Simulation summary

Trichloro(cyclopentadienyl)hafnium adsorbed on a full inhibitor layer of bis(dimethylamino)dimethylsilane (bound by SiMe2(NMe2)2 + H* → SiC4H12N* + C2H7N; 2.1 per nm²) on amorphous SiO2 with 4.1×10¹⁴ OH/cm² (at a gas pressure of 10 Pa, in a 1.45 nm² simulation cell) was studied in transition-state theory on HSE06-D3(BJ)//r2SCAN+rVV10 (remark: not checked against measurements; one patch of a glass that a learned potential made; the slab has a lower form; with estimated vibrations), where its log10 of the equilibrium fractional coverage by the intact molecule, ignoring reactions (250 °C) equals -6.4. Within transition-state theory on ωB97M-V//r2SCAN+rVV10, acetic acid adsorbed on AlN(0001) fully covered by NH2 and NH3 in a 3:1 ratio, one per top Al site (at a gas pressure of 10 Pa, in a 1.00 nm² simulation cell) (remark: not checked against measurements; the polar slab has an unscreened field) is found to have a log10 of the equilibrium fractional coverage by the intact molecule, ignoring reactions (250 °C) of -7.3. Within transition-state theory on optB88-vdW//r2SCAN+rVV10, bis(dimethylamino)dimethylsilane adsorbed on pristine W(110) (at a gas pressure of 10 Pa, in a 1.13 nm² simulation cell) (remark: not checked against measurements) is found to have a log10 of the equilibrium fractional coverage by the intact molecule, ignoring reactions (250 °C) of -1.8. Within transition-state theory on rev-vdW-DF2//r2SCAN+rVV10, bis(ethylcyclopentadienyl)ruthenium adsorbed on a full inhibitor layer of methoxytrimethylsilane (bound by SiMe3(OMe) → SiC4H11O* + ½ H2; 2.5 per nm²), less one molecule per cell, on bare Ru(0001) (1.57 nm² cell, gas at 10 Pa) (remark: not checked against measurements; with estimated vibrations) is found to have a log10 of the equilibrium fractional coverage by the intact molecule, ignoring reactions (250 °C) of -7.6.